Calculated properties

crystal & system & functional & remark & result \\
\hline
TaN(001)/a-Al2O3/TaN(001) stack with 4.8 extra O atoms per nm² & Al atom (bonded to 5 O at 1.74 to 2.14 Å; 5.4 Å into the amorphous Al2O3 from the electrode's outer plane) in a stack & r2SCAN ΔSCF & atoms' shifts narrowly missed their lab check; one small model of the interface; the stack has a lower, rebuilt form; the shift's zero is unsure by a few tenths of an eV; the frozen core made Al's shifts 12% off in test molecules & core-level shift (CLS) of Al 2p from its mean binding energy in amorphous Al2O3 between 3 and 5.5 Å from the metal 0.64 eV \\
Al2O3 on In0.5Ga0.5As(001) (As-term.) & Al atom (bonded to 3 O at 1.81 to 1.85 Å and 1 As at 2.43 Å; 1.1 Å into the amorphous Al2O3 from the interface) in a stack & HSE06 ΔSCF & atoms' shifts narrowly missed their lab check; one small model of the interface; the alloy is an ordered stand-in; the frozen core made Al's shifts 12% off in test molecules & core-level shift (CLS) of Al 2p from its mean binding energy at interior sites of the amorphous Al2O3 -1.22 eV \\
alpha-aluminum oxide & point defect Ta_Al, charge +2, atom: Al with 6 O at 1.81 to 2.07 Å, 2.8 Å from the defect & r2SCAN ΔSCF & such values missed their lab check, which had only other elements & EB(Al 2p) − EB(Al 2p, perfect crystal) 1.09 eV; initial-state Al 2p binding-energy shift with respect to the pristine crystal 1.12 eV; ΔEB(Al 2p) due to final-state effects (vs. the pristine host) -0.03 eV \\
all-amorphous Al2O3-on-In3GaZn2O8 stack & Al atom (bonded to 4 O at 1.77 to 1.91 Å and 1 N at 1.99 Å; bonded to the added N; 5.1 Å into the amorphous Al2O3 from the interface) at an O vacancy with added N (charge -1; 5.3 Å into the amorphous Al2O3 from the interface) in a stack & PBEsol ΔSCF on HSE06 geometries & atoms' shifts narrowly missed their lab check; one small model of the interface; the frozen core made Al's shifts 12% off in test molecules & ΔBE (Al 2p, same atom, with defect minus without) -0.88 eV; initial-state contribution to the Al 2p core-level shift relative to the same atom without the defect -0.77 eV; screening part of the defect-induced Al 2p core-level shift (same atom, with vs. without the defect) -0.11 eV \\